DFT results

Within DFT-PBEsol, perovskite BaTiO3 with 1 substitutional Ca_Ti and 1 V_O in 8 formula units (most stable configuration found, fully relaxed, P1 symmetry, pseudocubic a ≤ b ≤ c, clamped single-domain values at 0 K) (remark: the same calculation in r2SCAN+rVV10 missed its lab check; a very soft mode makes the permittivity uncertain along one axis; functionals give different space groups; the cell is polar, so this may be a frozen ferroelectric's response) is found to have a ⟨εs⟩ of 88.0 and a static k-value in the a direction of 216.